| formula | symmetry | case | method | remark | result | expt. |
|---|---|---|---|---|---|---|
| B8 BaO | - | under uniaxial strain of -2.4% in the [1-100] direction | vdW-DF | doubtful | m_e* 0.55 m_0 | unstrained BaO (phase not stated): electron mass 0.86 m_e (500 to 700 K, polaron, Hall mobility) |
| CuIr | R-3m | - | PW91 | doubtful: it includes the strain energy of another functional's geometry | E − E(C2/m) -361.4 meV/atom | - |
| ZrO2 | P42/nmc | -0.8% uniaxial strain along [100] | rigid-ion Morse (force field) | doubtful | total energy per atom referenced to zero strain 0.769 meV/atom; σ_uniaxial (tensile > 0) -2.864 GPa | - |
| ordered ZnS0.625Se0.375 | P3m1 | biaxial ε_∥ = +3%, (0001) plane | PBE+D3(BJ) | - | total energy per atom referenced to zero strain 15.73 meV/atom; average in-plane normal stress (+ tensile, − compressive) 3.907 GPa | - |